Calculated properties

When the Pt_Si-F_i associate in diamond cubic silicon in Fd-3m (charge 0, spin 1/2, about Cs symmetry, nucleus: Si with 3 Si at 2.34 to 2.36 Å and 1 Pt at 2.35 Å, 2.35 Å from the atom with the most spin, mean of 2 alike) is calculated with HSE06 hybrid DFT (remark: sensitive to the k-mesh; rough, as it's sensitive to the k-mesh; the isotropic part lacks core polarization), the ²⁹Si A-tensor principal component of least magnitude is -75.0 MHz, the ²⁹Si hyperfine parameter A2 (principal values ordered by magnitude) is -76.6 MHz and the ²⁹Si HF tensor principal value Aii (largest in magnitude) is -128 MHz.